| crystal | symmetry | case | theory | remark | result |
|---|---|---|---|---|---|
| unsupported (-101) nanosheet comprising 8 cationic layers of m-Hf0.5Zr0.5O2 (P21/c) | - | alternating Hf and Zr planes, 2 H2O adsorbed per 35 Å² cell on each surface | PBEsol on r2SCAN+rVV10 geometries | not checked against measurements | relative energy (references: bulk monoclinic P21/c and free H2O, 0 K) 18.7 meV per cation |
| aluminum phosphide (AlP) | F-43m, cubic | coherent twin interface on the (111) plane, rotation-type twin, boundary-to-boundary separation 35 Å | HSE06 on r2SCAN geometries | not checked against measurements; a shift away from the gap comes only from the repetition | theoretical narrowing of the energy gap Eg -0.043 eV; ΔEv relative to the perfect crystal 0.012 eV; conduction band minimum relative to that of the pristine bulk 0.055 eV |
| imidazole adsorbed on Si0.5Ge0.5(100)-(2×1), with one H on each dimer atom | - | not dissociated, surface concentration 0.82E14 cm-2 | r2SCAN+rVV10 | not checked against measurements; one random arrangement of the alloy | adsorption energy (negative if bound) -0.33 eV |
| amorphous In2O3 | - | In atom (bonded to 6 O; 3.82 Å from the defect) at an O vacancy holding one H (charge +1; as H on metal; the missing O was bonded to 3 In; nearest metals In at 2.1 Å, In at 2.3 Å, In at 3.1 Å, In at 3.7 Å and In at 3.9 Å) | DFT-r2SCAN | such values missed their lab check, which had only other elements; a learned potential made the glass; includes a lasting rearrangement of the glass | QCC C_Q for In-115 -165 MHz; electric field gradient asymmetry parameter 0.71 |
| clean ruthenium (0001) surface | - | reaction Ru(chd)(CO)3 → C9H7O3Ru* + H* (by C-H scission; Ru(chd)(CO)3 = tricarbonyl(1,3-cyclohexadiene)ruthenium), cell footprint 1.01 nm², gas pressure set to 10 Pa | transition-state theory on optB88-vdW//r2SCAN+rVV10 | r2SCAN+rVV10 missed its lab check on sticking probabilities; a lower path may exist; assumes that the H is carried off; with estimated vibrations | log10 of the net rate per site in s⁻¹ at 150 °C, for this reaction in the absence of competing ones 0.0; log10 of the net rate per site in s⁻¹ at 250 °C, for this reaction in the absence of competing ones 2.4; log10 of the net rate per site in s⁻¹ at 350 °C, for this reaction in the absence of competing ones 3.8; log10 of the net rate per site in s⁻¹ at 450 °C, for this reaction in the absence of competing ones 4.1 |
| [Ag(H2O)4]⁺(aq) + CH2N5⁻(aq) ⇌ [Ag(CH2N5)(H2O)](aq) + 3 H2O | - | ligand, in any protonation state: 5-aminotetrazolate | r2SCAN-D4/SMD//B3LYP-D4 with 12 explicit outer waters | the same calculation in ωB97M-V/SMD missed its lab check; the method's mean absolute error on like measurements is 1.9 log units | log₁₀ K_bind (25 °C) 3.3 |
| amorphous In-Ga-Zn oxide (In:Ga:Zn = 4:1:1) | - | 102 O atoms, defect-free, quenched sample 4 | HSE06 on r2SCAN geometries | such values missed their lab check; a learned potential made the glass | all-site mean magnitude of C_Q (e²qQ/h) for ¹⁷O 3.12 MHz; average absolute nuclear quadrupole coupling constant (C_Q) of ¹⁷O for the 25 sites with 3-fold metal coordination 4.70 MHz; average absolute nuclear quadrupole coupling constant (C_Q) of ¹⁷O for the 77 sites with 4-fold metal coordination 2.61 MHz |
| wz-CoO(0001) with 5.7 bridging OH nm⁻², as a model of the native oxide on cobalt | - | reaction [C2H3O2]* + Ru(EtCp)2 → EtCp* + [C2H3O2]Ru(EtCp)* (Ru(EtCp)2 = bis(ethylcyclopentadienyl)ruthenium) at a full inhibitor layer of acetic acid (bound by AcOH + OH* → C2H3O2* + H2O; 5.7 per nm²), less one molecule per cell,, cell footprint 1.40 nm², gas pressure set to 10 Pa | transition-state theory on HSE06-D3(BJ)//r2SCAN+rVV10 | not checked against measurements; from a constrained structure, not a true saddle; with estimated vibrations | log k (base 10, k in s⁻¹) for the surface reaction from the adsorbed state at 250 °C -35.0 |
| diamond (carbon) | - | substitutional Nb (Nb_C), ground-state configuration in each charge state | DFT-r2SCAN | - | (+/0) thermodynamic transition level above the valence band edge 1.93 eV; shift per unit pressure of the (+1/0) defect level measured from the valence band edge, ET − EV 4 meV/GPa; pressure coefficient of the (+1/0) transition level relative to the conduction band, as depth below the CBM 1 meV/GPa |
| interstitial Cu at the Σ7 (321)[-111] symmetric tilt grain boundary in diamond-cubic Si | - | most stable interstitial site, charge +1, one solute atom per 1.66 nm² | DFT-r2SCAN | not checked against measurements; no finite-size charge correction | segregation energy with respect to the interstitial solute in bulk Si (negative if bound) -0.48 eV |
| 4H-silicon carbide | P63mc, hexagonal | N–C defect pair (N_i–C_i), 4H polytype, charge +1, Cs symmetry, atom: the defect's N, with 1 C and 3 Si as neighbours | DFT-r2SCAN | - | largest principal self-force constant with all other atoms frozen 42.2 eV/Å²; middle eigenvalue of the on-site force-constant matrix with all other atoms held fixed 27.2 eV/Å²; lowest eigenvalue of the single-atom Hessian (all other atoms frozen) 21.7 eV/Å² |
| the reaction Ti(C2H5)(CH3)Cl2* + H* → Ti(CH3)Cl2* + C2H6* on Al-terminated γ-TiAl(110) | - | - | rev-vdW-DF2 | this method missed its lab check; a much lower path may exist | activation barrier with respect to the separately adsorbed reactants 1.39 eV |